Simulation summary

## tetragonal GdYNb2O8 (I-4m2)
BEEF-vdW results
remark: doubtful: it includes the strain energy of another functional's geometry
E_mix (ref. GdNbO4 and YNbO4, both I41/amd): 1.120 meV/atom